Calculated properties

Calculations on PtIr3GeSi3 (space group Pm) with PET-OMat-S (machine-learned potential) yield a lowest zone-center optical phonon frequency (negative if imaginary) of 68.09 cm⁻¹.